Computed values

compound & symmetry & system & functional & remark & result \\
\hline
Pt2Se3Te & P21/m & - & r2SCAN+D3(BJ) & - & average DOS within approximately ±0.4 eV of the Fermi level 0.293 states/eV per atom \\
AuBiOS & Cmme & - & HISS & - & average DOS within approximately ±0.4 eV of the Fermi level 0.013 states/eV per atom \\
Zn2Cr3O8 & C2/m & - & DFT-r2SCAN & - & average DOS within approximately ±0.4 eV of the Fermi level 0.308 states/eV per atom; spin polarization near the Fermi level 100 %; largest single-site spin moment (m_max) 1.965 Bohr magnetons \\
RhPd3Te6 & R3 & Se substituting for Te (site 2 of 2), 1 in 18 & DFT-PBEsol & - & average DOS within approximately ±0.4 eV of the Fermi level 0.550 states/eV per atom \\
gamma′-trinickel aluminide & Pm-3m & substitutional Sb on the Al site, 1 in 8 & DFT-PBEsol & - & average DOS within approximately ±0.4 eV of the Fermi level 0.947 states/eV per atom; largest single-site spin moment (m_max) 0.215 Bohr magnetons \\
TiTaWAl & F-43m & substitutional Nb on the Ti site, 1 in 8 & BEEF-vdW & doubtful & average DOS within approximately ±0.4 eV of the Fermi level 0.793 states/eV per atom \\
InGa4P3NSb & Cm & - & DFT-r2SCAN & - & average DOS within approximately ±0.4 eV of the Fermi level 0.114 states/eV per atom \\
MgIr2O6 & P42/mnm & - & DFT (LDA) & - & average DOS within approximately ±0.4 eV of the Fermi level 0.511 states/eV per atom \\
Ga6NAs4Sb & Cm & - & vdW-DF3-opt2 & - & average DOS within approximately ±0.4 eV of the Fermi level 0.111 states/eV per atom \\
WC-type molybdenum monocarbide & - & substitutional vanadium on the Mo site, 1 in 18 & SOGGA & - & average DOS within approximately ±0.4 eV of the Fermi level 0.270 states/eV per atom \\
ScAl2Si & P4/mmm & - & TM & - & average DOS within approximately ±0.4 eV of the Fermi level 0.400 states/eV per atom \\
FeAl3Si2 & Pbcn & substitutional Ge on the Al site (10-fold site), 1 in 12 & rMS-RPBEl & doubtful & average DOS within approximately ±0.4 eV of the Fermi level 0.260 states/eV per atom \\
La2NiRuO6 & P21/c & - & DFT-PBEsol & - & average DOS within approximately ±0.4 eV of the Fermi level 0.429 states/eV per atom; spin polarization near the Fermi level -62.56 %; largest single-site spin moment (m_max) 1.492 Bohr magnetons \\
RuNi4Al5 & P4/m & neutral antisite Ru on the Ni sublattice, 30-atom cell & DFT-PBEsol & - & average DOS within approximately ±0.4 eV of the Fermi level 0.440 states/eV per atom \\
Rb2NaHgF6 & Fm-3m & O substituting for F, 1 in 24 & DFT-r2SCAN & doubtful: the cells may differ in a second way, such as a distortion that only some of them made, so their differences needn't come from the stated change & average DOS within approximately ±0.4 eV of the Fermi level 0.502 states/eV per atom \\
PtAl8 & I4/mmm & Ni substituting for Pt, 1 in 8 & DFT-r2SCAN & - & average DOS within approximately ±0.4 eV of the Fermi level 0.372 states/eV per atom \\
MgTi2Pd4Zn & R-3m & - & N12 & - & average DOS within approximately ±0.4 eV of the Fermi level 0.898 states/eV per atom \\
Ta2NbN3 & Amm2 & - & DFT-PBEsol & - & average DOS within approximately ±0.4 eV of the Fermi level 0.116 states/eV per atom \\
Hf2ZrNbN4 & P4/mmm & neutral missing N atom (next to 2 Hf, 2 Nb and 2 Zr), 32-atom cell & OFR2 & - & average DOS within approximately ±0.4 eV of the Fermi level 0.355 states/eV per atom \\
Nb4RuIrCo6 & P2/m & - & DFT-r2SCAN & - & average DOS within approximately ±0.4 eV of the Fermi level 1.403 states/eV per atom; ΔE_mix vs. R-3m Nb2IrCo3 and R-3m Nb2RuCo3 1.153 meV atom⁻¹ \\
L12 PdCu3 & Pm-3m & - & optB88-vdW & - & average DOS within approximately ±0.4 eV of the Fermi level 0.374 states/eV per atom \\
V3WAl2C2 & P3m1 & substitutional Mo on the vanadium site (site 3 of 3), 1 in 12 & HSE12 & - & average DOS within approximately ±0.4 eV of the Fermi level 0.376 states/eV per atom \\
Ca2PdAl3 & P63/mmc & - & DFT-r2SCAN & - & average DOS within approximately ±0.4 eV of the Fermi level 0.379 states/eV per atom \\
KCu4S3 & P4/mmm & neutral interstitial S, 32-atom cell & DFT (LDA) & - & average DOS within approximately ±0.4 eV of the Fermi level 0.416 states/eV per atom \\